First-principles data

Calculations on a neutral Ga monovacancy (V_Ga) (site 1 of 4) in InGa4P2Sb3 in R3m (30-atom cell) with DFT-PBEsol yield a DOS within ~0.4 eV of EF of 0.261 states/eV per atom.